Q: What does HSE06 on r2SCAN geometries give for an O atom (bonded to 2 Ga and 1 Zn; 3.11 Å from the defect) at interstitial H (charge -1; as a hydroxyl; nearest metals Zn at 2.4 Å, Ga at 2.6 Å, In at 2.6 Å, In at 2.7 Å and Ga at 2.9 Å) in amorphous InGaZnO₄ with a low mass density of 5.24 g cm⁻³ (remark: such values missed their lab check; a learned potential made the glass; metals trap two of the electrons, and in HSE06 such forms are almost never as stable as charge +1)?
A: The ¹⁷O C_Q is 4.64 MHz.